formula; space group; functional; bulk modulus K [GPa]
Bi5Ba4As2; No. 10; r2SCAN+rVV10; 39
Ti2HfScN4; No. 186; r²SCAN; 268
PtSbI; No. 11; r2SCAN+rVV10; 25
IrNiSi; No. 216; r²SCAN; 233